{"formula": "SrAgGa6", "sg": "P4/mmm", "case": "(101) surface, ending in Sr over Ga", "xc": "r²SCAN", "work function [eV]": 2.82}
{"formula": "LaCuOTe", "sg": "P4/nmm, no. 129", "case": "point defect V_O⁰, oxygen chemical potential at its upper limit", "xc": "r²SCAN", "formation energy [eV]": 6.61}
{"formula": "Ga₂VBr₂Cl₆", "sg": "P3̄, no. 147", "xc": "r²SCAN+U+rVV10", "exfoliation energy [meV/Å²]": 5.1, "exfoliation energy [meV/atom]": 15, "layer ionisation energy [eV]": 6.86, "layer electron affinity [eV]": 3.69, "layer thickness between outermost nuclei [Å]": 9.06}
{"formula": "titanium palladium aluminum antimonide Ti₂Pd₂AlSb", "sg": "I4̄2d, no. 122", "case": "point defect Ge_Sb", "xc": "HSE", "transition level above valence band (0/-1) [eV]": 0.09, "transition level below conduction band (0/-1) [eV]": 0.78}
{"formula": "tetragonal Fe₃B(110)", "sg": "I4̄, no. 82", "case": "Fe-terminated, with Fe and FeB beneath", "xc": "r²SCAN", "work function [eV]": 4.23}
{"formula": "AgVOF4", "sg": "P21/c", "case": "(001) surface, ending in F over O, from the bulk band edges", "xc": "HSE", "electron affinity [eV]": 5.06}
{"formula": "magnesium indium fluoride MgIn₂F₄", "sg": "C2/c, no. 15", "case": "(110) facet, In-terminated, with F beneath, from the bulk band edges", "xc": "HSE", "electron affinity [eV]": 2.43}
{"formula": "NiₓMg₁₋ₓMoO₄ (x = 0.125)", "sg": "P2/c, no. 13", "case": "randomly substituted solid solution", "xc": "r²SCAN+U", "mean nearest neighbour distances (Ni–O) [Å]": 2.07, "mean nearest neighbour distances (Mg–O) [Å]": 2.09}
{"formula": "Ca₂(Se₂O₅)(SeO₃)", "sg": "P1̄, no. 2", "case": "point defect Cl_O, lattice site 2i, frac. coords [0.25, 0.07, 0.96]", "xc": "HSE", "transition level above valence band (+1/0) [eV]": 2.42, "transition level below conduction band (+1/0) [eV]": 2.51, "transition level above valence band (0/-1) [eV]": 3.02, "transition level below conduction band (0/-1) [eV]": 1.90}
{"formula": "Zn2MoO4(TeO3)", "sg": "P21", "case": "interstitial H, in the growth that favours it most", "xc": "r²SCAN with HSE06 band edges", "formation energy with Fermi level in mid gap [eV]": 0.15}
{"formula": "ordered Hf₀.₅Zr₀.₅O₂", "sg": "Pc, no. 7", "case": "nearest-neighbor V_Zr–Hᵢ pair, ordered alloy", "xc": "HSE", "remark": "v_Zr–H_i(-5) may not be converged", "metastable transition level above valence band (-4/-5) [eV]": 4.29, "metastable transition level below conduction band (-4/-5) [eV]": 1.30}
{"formula": "Cd₂(SO₄)(OH)₂", "sg": "C2/c, no. 15", "case": "point defect Oᵢ", "xc": "r²SCAN with HSE06 band edges", "transition level above valence band (+1/0) [eV]": 1.25, "transition level below conduction band (+1/0) [eV]": 3.32, "transition level above valence band (0/-2) [eV]": 3.15, "transition level below conduction band (0/-2) [eV]": 1.42}
{"formula": "barium chromium carbide BaCrC", "sg": "P4/nmm, no. 129", "xc": "r²SCAN+rVV10", "calculated band gap [eV]": 0.00}
{"formula": "calcium vanadium oxide Ca₂V₂O₇", "sg": "C2/m, no. 12", "case": "point defect La_Ca", "xc": "r²SCAN with HSE06 band edges", "remark": "further charges may be stable", "emission width at 300 K (hole capture at charge 0) [eV]": 0.69}
{"formula": "La-Mg-In compound La₂MgIn₈", "sg": "P4/mmm, no. 123", "case": "(113) facet, terminated by 2 In, with LaIn beneath", "xc": "r²SCAN", "tensile surface stress averaged over directions [N/m]": 1.1}
{"formula": "strontium magnesium bismuth antimonide Sr₂MgBiSb", "sg": "Cmc2₁, no. 36", "case": "point defect Fe_Mg", "xc": "r²SCAN+rVV10 with HSE06 band edges", "transition level above valence band (+1/0) [eV]": 0.25, "transition level below conduction band (+1/0) [eV]": 0.93, "transition level above valence band (0/-1) [eV]": 0.93, "transition level below conduction band (0/-1) [eV]": 0.25}
{"formula": "C₃H₈Cl₅N₂NaO₂Os(100)", "sg": "P1̄, no. 2", "case": "H-terminated, with H, C (out of CHN), N (out of HNClO), Cl, C, HClO (out of HNClO), H, HN (out of CHN), C, NaOs and H beneath", "xc": "r²SCAN+rVV10", "surface energy [J/m2]": 0.22}
{"formula": "titanium sulfide TiS₃", "sg": "P2₁/m, no. 11", "case": "(100) facet, S-terminated, with S and Ti beneath", "xc": "r²SCAN+rVV10", "outer atoms move out from slab middle (S) [Å]": 0.13}
{"formula": "Ag₃Sn₂Ge₃P₆(100)", "sg": "I4̄3m, no. 217", "case": "terminated by a half-occupied layer of Ge, with 2 Sn beneath", "xc": "r²SCAN", "work function [eV]": 4.76}
{"formula": "MoNBr3", "sg": "P-1", "xc": "r²SCAN+rVV10", "volume [Å³/atom]": 27.2}
{"formula": "Ti-Mn-In compound Ti₃Mn₂In", "sg": "P4/mmm, no. 123", "case": "(001) facet, In-terminated, with Ti beneath", "xc": "r²SCAN", "work function [eV]": 3.74}
{"formula": "MgHg3Se4", "sg": "P-43m", "case": "interstitial Se, in the growth that favours it most", "xc": "r²SCAN+rVV10 with HSE06 band edges", "remark": "further charges may be stable", "formation energy with Fermi level at valence band top (charge +4) [eV]": 0.54, "formation energy with Fermi level at valence band top (charge +3) [eV]": 0.66, "formation energy with Fermi level at valence band top (charge +2) [eV]": 0.72, "formation energy with Fermi level at valence band top (charge +1) [eV]": 0.99, "formation energy with Fermi level at valence band top (charge 0) [eV]": 1.30}
{"formula": "YF3", "sg": "Pnma", "case": "Pt migration by the interstitial mechanism, orthorhombic, charge +2", "xc": "r²SCAN", "migration barrier (along [0 1 0]) [eV]": 1.61, "upper bound on the migration barrier (in all three dimensions) [eV]": 2.13}
{"formula": "CuMgZnF6", "sg": "P42nm", "case": "(100) surface, ending in 3 F over CuMgZn", "xc": "r²SCAN", "tensile surface stress averaged over directions [N/m]": 1.5}